Calculated properties

| compound | symmetry | functional | result |
|---|---|---|---|
| Ac2MgTe7 | #65 | r2SCAN+rVV10 | computed VBM–CBM gap 0.0 eV |
| AsBrCl4 | P-43m | rev-vdW-DF2 | enthalpy of formation -0.5 eV per atom |
| SnWO3F2 | P1 | r2SCAN | enthalpy of formation -2.3 eV per atom |
| IrB | #187 | r2SCAN | magnetization M 0.0 μB per atom |
| LiSnN | #186 | r2SCAN | ρ 4.97 g/cm^3; energy above the convex hull of competing phases 74 meV per atom; atomization energy per atom 3.45 eV per atom |
| YTh3 | R-3m | PBEsol | ρ 10.71 g/cm^3; total density of states (TDOS) at E_F 1.30 per eV per atom |
| HgAsO3 | P63/mcm | r2SCAN+rVV10 | average volume per atom 16 Å3/atom |
| BaAg2Zn | #166 | PBEsol with the coupling to phonons | Sommerfeld coefficient 6.89 mJ/(mol K²) |